DFT results

At the r2SCAN level, In$_{2}$AsPS$_{6}$ (space group Imm2) shows an energy of mixing ΔE$_{mix}$ (reference states: InPS$_{3}$ and InAsS$_{3}$, both in space group Immm) of 1.442 meV atom⁻¹.